{"compound": "rock-salt AgCl", "system": "-1.5% equibiaxial strain in (110)", "lab value": "unstrained AgCl (Fm-3m): band gap = 3.2 eV (298 K)", "method": "HSE06@PBE", "calculated energy band gap [eV]": 2.3}
{"compound": "AlC2Mn6Zn", "space_group": "P4/mmm, no. 123", "method": "PBE", "calculated energy band gap [eV]": 0.0}
{"compound": "ordered W0.75Mo0.25O3", "space_group": "Pmm2, no. 25", "system": "-0.75% equibiaxial strain in (100)", "method": "PBEsol", "calculated energy band gap [eV]": 0.3}
{"compound": "In4PO4Cl", "space_group": "C2/m", "method": "PBE", "calculated energy band gap [eV]": 0.0}